Computed values

Co3PdNi6 (space group P21/m) / N12 / calculated band gap: 0.00 eV
PdRh, slab cut parallel to the (11$\bar{2}$0) plane, t ≈ 10 Å, outermost Pd atoms replaced with Pt / GGA-PBEsol / calculated band gap: 0.00 eV